Simulation summary

[DFT-r2SCAN] Al4PAs3 (Pmm2), -2.4% biaxial strain in the (001) plane, other dimensions held: hole effective mass (harmonic mean over directions) = 0.303 m_0, total energy per atom referenced to zero strain = 15.40 meV atom⁻¹, average of the two in-plane principal stresses (tension taken as positive) = -4.822 GPa
[DFT-PBE] Zn7HgSeTe7 (Pm), +1% uniaxial strain along [001]: hole effective mass (harmonic mean over directions) = 0.171 m_0, total energy per atom referenced to zero strain = 0.625 meV atom⁻¹, uniaxial stress σ (positive in tension) = 0.748 GPa
[PBEsol+D3(BJ)] AsAlO3 (R3m), at 1.5 GPa: hole effective mass (harmonic mean over directions) = 1.335 m_0
[DFT-PBEsol] VLiCs2O4 (Cmc21), -1% biaxial strain in the (001) plane (remark: doubtful): hole effective mass (harmonic mean over directions) = 3.986 m_0
[DFT-PBE] NaLuS2 (R-3m): hole effective mass (harmonic mean over directions) = 0.507 m_0
[DFT (LDA)] PtSnS4 (P-3m1), +1% biaxial strain in the (0001) plane (remark: doubtful: the gap is so narrow that the bands may be inverted): hole effective mass (harmonic mean over directions) = 1.029 m_0
[DFT-PBEsol] Al4ZnMgS8 (F-43m) (remark: doubtful): hole effective mass (harmonic mean over directions) = 0.695 m_0
[r2SCAN+rVV10] SnCdO2 (P4mm), at 4.5 GPa: hole effective mass (harmonic mean over directions) = 0.596 m_0